Computed values

monoclinic Sc3Se2S2 (C2/m, #12); rev-vdW-DF2; density of electronic states g(E) within roughly 0.2 eV on either side of the Fermi level 0.308 states/eV per atom
tetragonal In4AgZr5 (P4/mmm, #123); r2SCAN+rVV10; density of electronic states g(E) within roughly 0.2 eV on either side of the Fermi level 0.589 states/eV per atom
tetragonal InCo2Hf2(100) (P4/mbm, #127), 3.5-Å-thick slab; HSEsol; density of electronic states g(E) within roughly 0.2 eV on either side of the Fermi level 0.553 states/eV per atom
monoclinic Cu5Ni4Co (C2/m, #12); PBEsol; density of electronic states g(E) within roughly 0.2 eV on either side of the Fermi level 1.022 states/eV per atom; electron spin polarization in an energy window around EF -61.55 %; isotropic shear modulus μ (Hill approximation) 76.89 GPa; E_VRH 204.1 GPa; largest on-site spin moment 1.692 μ_B; Poisson's ratio (Hill) 0.328